With r2SCAN (Freysoldt), we obtain for fourfold-coordinated N adjacent to Nb in a 5 nm HfO2 film on 3 nm of SiO2 an Eb of 0.751 eV, a memory window (MW) of 2.61 V, a log10 of the retention time in seconds of 2.88 and a log10 of the erase time in seconds of -5.15.